{"formula": "Al2 B1 N2 P1", "sg": "P3m1", "xc": "DFT-LDA", "remark": "doubtful: it includes the strain energy of another functional's geometry", "ΔH_f [eV atom⁻¹]": -1.04}
{"formula": "Ga2 Mg1 O6 Sn1", "sg": "P-3m1", "xc": "r2SCAN+D3(BJ)", "ΔH_f [eV atom⁻¹]": -2.15}